Calculated properties

a-SiO2 (4.1 OH/nm²), butylphosphonic acid adsorbed, slab cell with a surface area of 1.45 nm² by transition-state theory on rev-vdW-DF2//r2SCAN+rVV10 (remark: not checked against measurements; one patch of a glass that a learned potential made; the slab has a lower form) => activation energy of non-dissociative desorption at 250 °C (Arrhenius) 1.44 eV, common logarithm of k_des in s⁻¹ for the molecularly adsorbed species leaving intact at 150 °C 3.5, common logarithm of k_des in s⁻¹ for the molecularly adsorbed species leaving intact at 250 °C 6.8, common logarithm of k_des in s⁻¹ for the molecularly adsorbed species leaving intact at 350 °C 9.0, common logarithm of k_des in s⁻¹ for the molecularly adsorbed species leaving intact at 450 °C 10.6
OH- and NH-terminated β-Si3N4(0001) (6.0 OH/nm², 6.0 NH/nm²), (1,3-cyclohexadiene)(p-cymene)ruthenium adsorbed, slab cell with a surface area of 1.50 nm² by transition-state theory on ωB97M-V//r2SCAN+rVV10 (remark: not checked against measurements; the slab has a lower form) => activation energy of non-dissociative desorption at 250 °C (Arrhenius) 0.90 eV, common logarithm of k_des in s⁻¹ for the molecularly adsorbed species leaving intact at 150 °C 7.9, common logarithm of k_des in s⁻¹ for the molecularly adsorbed species leaving intact at 250 °C 9.9, common logarithm of k_des in s⁻¹ for the molecularly adsorbed species leaving intact at 350 °C 11.3, common logarithm of k_des in s⁻¹ for the molecularly adsorbed species leaving intact at 450 °C 12.3
bare Mo(110) slab, MoO2Br2 adsorbed on a full inhibitor layer of acetic acid (bound by AcOH → C2H3O* + O* + ½ H2; 3.9 per nm²), slab cell with a surface area of 1.54 nm² by transition-state theory on r2SCAN+rVV10 (remark: not checked against measurements; with estimated vibrations) => activation energy of non-dissociative desorption at 400 °C (Arrhenius) 2.04 eV, log10 of the pre-exponential factor for molecular desorption in s⁻¹ at 400 °C 18.2, common logarithm of k_des in s⁻¹ for the molecularly adsorbed species leaving intact at 250 °C -1.5, common logarithm of k_des in s⁻¹ for the molecularly adsorbed species leaving intact at 400 °C 2.9, common logarithm of k_des in s⁻¹ for the molecularly adsorbed species leaving intact at 550 °C 5.7
clean TiN(100), tetrakis(dimethylamido)molybdenum adsorbed, slab cell with a surface area of 1.16 nm² by transition-state theory on r2SCAN+rVV10 (remark: not checked against measurements; crowded by its periodic images) => activation energy of non-dissociative desorption at 250 °C (Arrhenius) 3.17 eV, log10 of the pre-exponential factor for molecular desorption in s⁻¹ at 250 °C 22.4, common logarithm of k_des in s⁻¹ for the molecularly adsorbed species leaving intact at 150 °C -15.4, common logarithm of k_des in s⁻¹ for the molecularly adsorbed species leaving intact at 250 °C -8.1, common logarithm of k_des in s⁻¹ for the molecularly adsorbed species leaving intact at 350 °C -3.3, common logarithm of k_des in s⁻¹ for the molecularly adsorbed species leaving intact at 450 °C 0.2
bare Ru(0001), RuO4 adsorbed on a full inhibitor layer of methanesulfonic acid (bound by MeSO3H → CH3SO3* + ½ H2; 5.7 per nm²), less one molecule per cell,, 1.57 nm² cell by transition-state theory on rev-vdW-DF2//r2SCAN+rVV10 (remark: not checked against measurements; its electronic state is in doubt; with estimated vibrations) => activation energy of non-dissociative desorption at 250 °C (Arrhenius) 2.70 eV, common logarithm of k_des in s⁻¹ for the molecularly adsorbed species leaving intact at 150 °C -14.5, common logarithm of k_des in s⁻¹ for the molecularly adsorbed species leaving intact at 250 °C -8.3, common logarithm of k_des in s⁻¹ for the molecularly adsorbed species leaving intact at 350 °C -4.1
a-Al2O3 (7.2 OH/nm²), BCl3 adsorbed, slab cell with a surface area of 1.11 nm² by transition-state theory on optB88-vdW//r2SCAN+rVV10 (remark: not checked against measurements; includes a surface proton's move; one patch of a glass that a learned potential made; the slab has a lower form) => activation energy of non-dissociative desorption at 250 °C (Arrhenius) 1.57 eV, common logarithm of k_des in s⁻¹ for the molecularly adsorbed species leaving intact at 150 °C -1.5, common logarithm of k_des in s⁻¹ for the molecularly adsorbed species leaving intact at 250 °C 2.1, common logarithm of k_des in s⁻¹ for the molecularly adsorbed species leaving intact at 350 °C 4.5, common logarithm of k_des in s⁻¹ for the molecularly adsorbed species leaving intact at 450 °C 6.2
bare Cu(111) slab, (cyclopentadienyl)tris(dimethylamido)hafnium adsorbed on a full inhibitor layer of CF3COOH (bound by CF3COOH → C2O2F3* + ½ H2; 6.1 per nm²), slab cell with a surface area of 1.48 nm² by transition-state theory on rev-vdW-DF2//r2SCAN+rVV10 (remark: not checked against measurements; the adsorbed precursor is ionized, so this holds only at about one per cell; with estimated vibrations) => activation energy of non-dissociative desorption at 250 °C (Arrhenius) 0.88 eV, common logarithm of k_des in s⁻¹ for the molecularly adsorbed species leaving intact at 150 °C 8.6, common logarithm of k_des in s⁻¹ for the molecularly adsorbed species leaving intact at 250 °C 10.7, common logarithm of k_des in s⁻¹ for the molecularly adsorbed species leaving intact at 350 °C 12.0
bare W(110) slab, MoCl5 adsorbed on a full inhibitor layer of butylphosphonic acid (bound by BuPO3H2 → PC4H10O3* + ½ H2; 5.4 per nm²), slab cell with a surface area of 1.48 nm² by transition-state theory on r2SCAN+rVV10 (remark: not checked against measurements; each molecule is taken to wait as the bound ion; the adsorbed precursor is ionized, so this holds only at about one per cell; with estimated vibrations) => activation energy of non-dissociative desorption at 400 °C (Arrhenius) 1.93 eV, log10 of the pre-exponential factor for molecular desorption in s⁻¹ at 400 °C 16.8, common logarithm of k_des in s⁻¹ for the molecularly adsorbed species leaving intact at 250 °C -1.8, common logarithm of k_des in s⁻¹ for the molecularly adsorbed species leaving intact at 400 °C 2.4, common logarithm of k_des in s⁻¹ for the molecularly adsorbed species leaving intact at 550 °C 5.0